Computed values

DFT-r2SCAN gives PtCoGe₂Si₂ (space group R3̄m, rhombohedral) (with the lattice vectors of CoNiGe₂Si₂) an electronic DOS in a window of about ±0.2 eV centered on the Fermi energy of 0.165 states/eV per atom, a Drude ħω_p (rms average over x, y and z) of 5.082 eV, an intraband plasma frequency ωp (E ∥ ab) of 5.333 eV, an ωp ∥ c of 4.538 eV, a product of resistivity and electron mean free path, averaged over directions of 17.64 10⁻¹⁶ Ω m² and a ρ0λ within the basal plane of 16.24 10⁻¹⁶ Ω m².
LAK predicts that Ir3CuAl4 (space group P4/mmm) has an electronic DOS in a window of about ±0.2 eV centered on the Fermi energy of 0.193 states/eV per atom.
SCAN gives TaTi₃Si₂ (space group Cmmm, orthorhombic) an electronic DOS in a window of about ±0.2 eV centered on the Fermi energy of 0.743 states/eV per atom.
DFT-r2SCAN predicts that Cu₂Sn₃Al (space group Fmm2, orthorhombic) (uniaxial strain ε = -3.6% along [010]) has an electronic DOS in a window of about ±0.2 eV centered on the Fermi energy of 0.336 states/eV per atom, an E(ε) − E(0) of 7.728 meV atom⁻¹ and a stress along the uniaxial loading direction (positive for tension) of -3.434 GPa.
DFT-HSE06 gives A15 IrV₃ ([001]–[110] shear strain: +0.75%) an electronic DOS in a window of about ±0.2 eV centered on the Fermi energy of 0.341 states/eV per atom, an E(ε) − E(0) of 0.299 meV atom⁻¹ and a shear stress τ of 0.948 GPa.
DFT-HSE06 gives PbY (space group Cmcm, orthorhombic) an electronic DOS in a window of about ±0.2 eV centered on the Fermi energy of 0.450 states/eV per atom and a Fermi-surface average of vF of 5.590 10⁵ m/s.
AM05 gives Pd₂Nb₃ (space group I4/mmm, tetragonal) (+3% (001) biaxial strain) an electronic DOS in a window of about ±0.2 eV centered on the Fermi energy of 0.908 states/eV per atom.
vdW-DF-cx predicts that Au2InPd2Sb (space group P-4m2) has an electronic DOS in a window of about ±0.2 eV centered on the Fermi energy of 0.536 states/eV per atom.
DFT-PBEsol gives Si5CGe4 (space group R3m) (-2% uniaxial strain along [0001]) an electronic DOS in a window of about ±0.2 eV centered on the Fermi energy of 0.091 states/eV per atom, an E(ε) − E(0) of 4.615 meV atom⁻¹ and a stress along the uniaxial loading direction (positive for tension) of -3.898 GPa.
DFT-PBEsol gives Al₂Ag₂La (space group I4/mmm, tetragonal) (+1.5% (110) biaxial strain) an electronic DOS in a window of about ±0.2 eV centered on the Fermi energy of 0.678 states/eV per atom, an E(ε) − E(0) of 3.301 meV atom⁻¹ and an average of the two in-plane principal stresses (tension taken as positive) of 1.648 GPa.
mBEEF gives Ta2P3 (space group P-6m2) an electronic DOS in a window of about ±0.2 eV centered on the Fermi energy of 0.633 states/eV per atom.
DFT-r2SCAN predicts that Ga₃PBi₂ (space group P3m1, trigonal) has an electronic DOS in a window of about ±0.2 eV centered on the Fermi energy of 0.099 states/eV per atom.